First-principles data

Zr2Al2O7 in the amorphous state, reaction Zr-O + H2 → Zr-H + H-O of one molecule with one Zr-O bond, one representative 2.16 Å bond, the attacked zirconium having 6 O neighbours and the leaving O having 1 Al and 2 Zr neighbours at 117° and 125° from the bond, at the transition state
functional: r2SCAN+rVV10
remark: a learned potential made the glass; other bonds change too; the attacked bond doesn't fully break
atoms-in-molecules (AIM) charge on the Zr undergoing attack: 2.69 e
AIM charge on the departing oxygen atom: -1.42 e
Bader charge q of the attacking H from the incoming molecule: -0.43 e
Bader charge on the transferred H atom: 0.41 e